Computed values

Within HSE06+D3, tetragonal SiTe2 [#140] is found to have an effective mass of electrons of 0.41 mₑ.
rhombohedral Au2Zn3Ga3 [#155] was studied in DFT-r2SCAN, where its bulk modulus K equals 104 GPa.